Simulation summary

1. monoclinic Lu₃S₄ (space group #12): PBEsol polycrystalline shear wave velocity 2.524 km s⁻¹, Debye temperature derived from elastic moduli 298.4 K